Crystal; Space group; Method; Formation energy referenced to the P-3m1 phases of Ag2Al3 and Ni2Al3 [meV atom⁻¹]
trigonal Ni3AgAl6; P-3m1, #164; EAM (force field); 14.24